Calculated properties

tetragonal BeAg2GeS4 [I-4, #82], +1.12% shear strain between [110] and [001]; DFT (r2SCAN); lowest optical phonon at the zone centre (negative if imaginary): 36.81 cm⁻¹; mean electronic relative permittivity: 6.452; long-wavelength refractive index (mean over directions): 2.540
monoclinic SbSeBr [P2_1/m, #11]; r2SCAN+D3(BJ); lowest optical phonon at the zone centre (negative if imaginary): 43.31 cm⁻¹
orthorhombic Ir5Si [Cmmm, #65]; hybrid DFT (HSE06); lowest optical phonon at the zone centre (negative if imaginary): 72.53 cm⁻¹
AlB2-type ScB2, -1.6% biaxial strain in the (0001) plane; DFT (PBEsol); lowest optical phonon at the zone centre (negative if imaginary): 431.3 cm⁻¹
trigonal ZnAl2SnO6 [P-3m1, #164], +0.8% biaxial strain in the (0001) plane; rev-vdW-DF2; lowest optical phonon at the zone centre (negative if imaginary): 59.32 cm⁻¹
orthorhombic WCo [Pmma, #51], +1.5% biaxial strain in the (001) plane, other dimensions held; DFT (r2SCAN); lowest optical phonon at the zone centre (negative if imaginary): 60.57 cm⁻¹
cubic Ti2WNi [Fm-3m, #225], +0.5% uniaxial strain along [001]; EAM (force field); lowest optical phonon at the zone centre (negative if imaginary): 174.3 cm⁻¹
cubic TiPdZnAl [F-43m, #216]; SevenNet-l3i5 (machine-learned potential); lowest optical phonon at the zone centre (negative if imaginary): 111.8 cm⁻¹
tetragonal ordered Ga0.5Al0.5Bi [I-42d, #122]; PET-OMat-S (machine-learned potential) (remark: metallic, and in good metals electrons carry most of the heat; the lattice part leaves out scattering by electrons, so may be too high); lowest optical phonon at the zone centre (negative if imaginary): 33.09 cm⁻¹; mean lattice thermal conductivity at 300 K: 12.64 W/(m K); lattice thermal conductivity across the c axis at 300 K: 13.06 W/(m K); lattice thermal conductivity along the c axis at 300 K: 11.78 W/(m K); mean lattice thermal conductivity at 300 K with a single isotope of each element: 12.66 W/(m K)
monoclinic Co2As2O7 [C2/m, #12], at 15 GPa; PBEsol0 (remark: doubtful: the run may have ended in a false, metastable or unconverged electronic or spin state); lowest optical phonon at the zone centre (negative if imaginary): -418.9 cm⁻¹
LiMn2IO6 [R3]; DFT (PBEsol); lowest optical phonon at the zone centre (negative if imaginary): 147.4 cm⁻¹
Ag3PSe4 [Pmn21]; DFT (PBEsol); lowest optical phonon at the zone centre (negative if imaginary): 15.10 cm⁻¹